Computed values

[PET-OMat-S (machine-learned potential)] Li2TlBiBr6 in R-3, #148: elastic constant C44 = 4.60 GPa, Poisson's ratio (Hill average) = 0.291, longitudinal speed of sound in a polycrystal = 2.196 km/s, transverse speed of sound in a polycrystal = 1.192 km/s, elastic Debye temperature = 121.3 K
[GGA-PBEsol] PtPdAl2 in Fm-3m, #225: elastic constant C44 = 90.39 GPa, Poisson's ratio (Hill average) = 0.377, longitudinal speed of sound in a polycrystal = 4.952 km/s, transverse speed of sound in a polycrystal = 2.202 km/s, elastic Debye temperature = 305.6 K